Calculated properties

compound	space group	system	method	remark	result
normal spinel Al2MgO4	-	Cl at an interstitial site, atoms exchanged with reservoirs of the pure elements	rev-vdW-DF2 with HSE06 band edges	a lower state may be missing; not converged with the cell's size; not checked against measurements	defect formation energy at mid-gap 6.17 eV; equilibrium charge state for a mid-gap Fermi level 1 e
beta-Si3N4	-	Cd at the Si position, net spin moment: 2 μB for charge 0, 1 μB for charge -1	r2SCAN	the spin is unsure; this method missed its lab check	transition level ε(0/1−) measured from the VBM 0.35 eV; transition level ε(0/1−) measured down from the CBM 4.64 eV
loss of one F atom from adsorbed AlClF to the surface, forming AlCl* and F*, on Al-terminated Al3Ta(110)	-	-	rev-vdW-DF2	this method puts whole depositions too far uphill	ΔE_r (each adsorbed species calculated separately) 0.66 eV
Mo on Hf's site in a stack of monoclinic HfO2(010) between Mo(110) electrodes with 5.6 more O per nm²	-	7-fold O-coordinated site in m-HfO2, 10.5 Å from the electrode's outermost plane at interface 2, 9.4×10¹³ cm⁻²	LAK	one site in one model; another charge is nearly as low; a level is partly filled, so the charge isn't a whole one	defect-induced gain in Bader electrons of the electrode -0.35; Bader partial charge of Mo 2.02 e
amorphous In-Zn oxide (In:Zn = 2:1)	-	In atom (bonded to 6 O; 3.30 Å from the defect) at interstitial H (charge -1; as a hydroxyl; nearest metals Zn at 2.3 Å, Zn at 2.5 Å, In at 2.7 Å, In at 2.9 Å and In at 2.9 Å)	HSE06 on r2SCAN geometries	such values missed their lab check, which had only other elements; a learned potential made the glass; it may ionize in a larger cell; metals trap two of the electrons, and in HSE06 such forms are almost never as stable as charge +1; includes a lasting rearrangement of the glass	¹¹⁵In quadrupolar coupling constant C_Q 269 MHz
dissociative electron capture by gaseous InHCl2 to give InCl2 + H⁻	-	-	ωB97M-V//ωB97X-D3(BJ)	not checked against measurements	E_th (thermochemical, 0 K) 2.13 eV
Co at the coincidence boundary between Ru (0001) and WC-prototype TaN (0001) terminated by N	-	1.01 nm² of interface per solute atom, surface cell ratio 16:13, relative rotation 13.9°, residual TaN strain 2.2% / 2.2%	RPBE	the same calculation in r2SCAN missed its lab check; an idealized interface, with no sites tried inside the TaN; the fracture surfaces are metastable	solute-induced change in the work of separation per solute atom in the Rice-Wang model, solute on the TaN side after fracture (negative = embrittling) 0.23 eV
Mn_5 cluster adsorbed on W(110)	-	lowest-energy 3D or upright configuration	r2SCAN+rVV10	-	d_min(Mn-Mn) in the cluster 2.57 Å; nearest-neighbour distance to surface W 2.56 Å; Bader charge transfer from the cluster to the support (positive when the cluster loses electrons) 0.82 e; Hirshfeld net spin population N↑ − N↓ of the cluster 11.8 μ_B; E_adh (vs. isolated cluster at its as-adsorbed geometry, positive if bound) 11.86 eV
substitutional NH on the Te site in a freestanding 2H-MoTe2 monolayer	-	-	HSE06	a charge is only barely stable	thermodynamically stable charge state with the Fermi level at mid-gap 0.00 e; highest thermodynamically stable charge state 0.00 e; stable charge state, min. -1 e
tetragonal Al3Nb	I4/mmm	F at an interstitial site, in equilibrium with F2 at 1 bar, compound phases excluded	r2SCAN+rVV10 on rescaled r2SCAN geometries	not checked against measurements; beyond the dilute limit, so only a formal value	log10 of the equilibrium concentration of dissolved F in atoms per host atom at 100 °C 6.0; log10 of the equilibrium concentration of dissolved F in atoms per host atom at 400 °C 1.5; log10 of the equilibrium concentration of dissolved F in atoms per host atom at 800 °C -0.5
hydrolytic Nb–N bond cleavage with H3O⁺ in acidic aqueous solution (oxidised niobium nitride surface modelled as a NbO(OH)2-NHNbO(OH)2 cluster)	-	3 extra explicit H2O, [etchant] = 1 M, hydrolysis pathway	PBE0-D3(BJ)/SMD//B3LYP-D4	this method missed its lab check; rough, as its top isn't a saddle; the metal has fewer neighbors than in many solids, so may react far more easily than its film; the metal may hold too few waters; ωB97M-V's barriers on metals are below measured ones; forms with a further bridge, which can be much lower, were left out	ΔG‡(25 °C, largest rise from reactants or any earlier minimum) 26.4 kJ mol⁻¹; log10 of the Eyring rate constant per bond (s⁻¹) at 25 °C and 1 M etchant 8.2
OH-terminated disordered RuO2 layer on Ru(0001) at 3.8 OH/nm², modelling native ruthenium oxide	-	reaction Ru(tmm)(CO)3 → Ru(tmm)(CO)2* + CO (Ru(tmm)(CO)3 = tricarbonyl(trimethylenemethane)ruthenium), 1.57 nm² supercell, gas pressure 10 Pa	transition-state theory on rev-vdW-DF2//r2SCAN+rVV10	this method missed its lab check on sticking probabilities; includes a change of the surface's moments; its electronic state is in doubt; one patch of a glass that a learned potential made; other bonds change too; the adsorbed molecule has a nearly broken bond; with estimated vibrations	Arrhenius activation energy for reaction from the adsorbed state (250 °C) 1.14 eV; log10 of the rate constant from the adsorbed state in s⁻¹ at 250 °C 3.5